Computed values

r²SCAN+rVV10 predicts that Tl6CdI2Br6 (space group Fm-3m) has a calculated min. direct gap (incl. SOC) of 2.11 eV.

r²SCAN gives MgNb2Rh3Sb3 (space group Cc) a calculated min. direct gap (incl. SOC) of 0.92 eV.

r²SCAN predicts that K$_{2}$LiIrF$_{6}$ (space group Fm$\bar{3}$m, cubic) has a calculated min. direct gap (incl. SOC) of 2.66 eV.

r²SCAN+rVV10 predicts that Ba$_{2}$CaSnSe$_{4}$ (space group P2/m, monoclinic) has a calculated min. direct gap (incl. SOC) of 2.01 eV.

r²SCAN+rVV10 gives CdInGaTe$_{2}$Se$_{2}$ (space group C2, monoclinic) a calculated min. direct gap (incl. SOC) of 1.26 eV.

r²SCAN+rVV10 gives CsNaSn$_{2}$Br$_{6}$ (space group R3, rhombohedral) a calculated min. direct gap (incl. SOC) of 1.84 eV.

r²SCAN+rVV10 predicts that SiH$_{3}$I (space group P2$_{1}$/c, monoclinic) has a calculated min. direct gap (incl. SOC) of 4.42 eV.

r²SCAN gives AcCuOS (space group P4/nmm, tetragonal) a calculated min. direct gap (incl. SOC) of 1.96 eV.